Computed values

Cs4GeS6Si (Cm); HSE06 hybrid DFT; cell volume per atom 35.0 Å³ per atom
LuHBr2 (P63/mmc); r²SCAN+D3(BJ); me* 0.80 m_e